{"compound": "Mg6MnCrO8", "space_group": "#123", "method": "r2SCAN+U", "Cr quadrupolar coupling constant CQ (absolute value) [MHz]": 17.4, "Cr NQR frequency ν_NQR (highest line) [MHz]": 8.71}
{"compound": "Cu2V2O7", "space_group": "#15", "method": "r2SCAN+U", "V quadrupolar coupling constant CQ (absolute value) [MHz]": 6.33, "V NQR frequency ν_NQR (highest line) [MHz]": 1.28}